First-principles data

Compound  Space group  System  Theory  Result
LaCuTeS  P21/c, no. 14  (011) surface, Te termination above La  r²SCAN  outward displacement of the outermost Te atoms relative to the slab centre 0.08 Å
Ba2Cu3O4Cl2  I4/mmm, no. 139  (101) surface, half a layer of Cu termination above Ba  r²SCAN  outward displacement of the outermost Cu atoms relative to the slab centre -0.30 Å
FeSi-type ruthenium monosilicide  P213, no. 198  (110) surface, Si termination above RuSi  r²SCAN  outward displacement of the outermost Si atoms relative to the slab centre -0.10 Å
PrPtAl  Pnma, no. 62  (001) surface, Pr termination above Pt  r²SCAN  outward displacement of the outermost Pr atoms relative to the slab centre 0.09 Å
HfMn2  P63/mmc, no. 194  (10-10) surface, Mn termination above 2 Hf  r²SCAN  outward displacement of the outermost Mn atoms relative to the slab centre 0.12 Å
TmZn  Pm-3m, no. 221  (111) surface, half a layer of Zn termination above Tm  r²SCAN  outward displacement of the outermost Zn atoms relative to the slab centre -0.32 Å
Sm3Ru  Pnma, no. 62  (010) surface, Sm termination above SmRu  r²SCAN  outward displacement of the outermost Sm atoms relative to the slab centre -0.11 Å
La2SiO5  P21/c  (10-1) surface, ending in O over 2 O and La  r²SCAN  outward displacement of the outermost O atoms relative to the slab centre -0.09 Å
YHfRu2  P4/mmm  (100) surface, ending in half a plane of YHf over 2 Ru  r²SCAN  outward displacement of the outermost Y atoms relative to the slab centre -0.07 Å; outward displacement of the outermost Hf atoms relative to the slab centre -0.28 Å
Ba2TiO4  P21/c  (001) surface, ending in Ba over O  r²SCAN  outward displacement of the outermost Ba atoms relative to the slab centre -0.17 Å
MnPd3Pt2  Cmmm, no. 65  (010) surface, PdPt termination above MnPd  r²SCAN  outward displacement of the outermost Pd atoms relative to the slab centre 0.03 Å; outward displacement of the outermost Pt atoms relative to the slab centre -0.09 Å
ZrRhGe  Pnma, no. 62  (101) surface, Ge termination above Zr  r²SCAN  outward displacement of the outermost Ge atoms relative to the slab centre 0.07 Å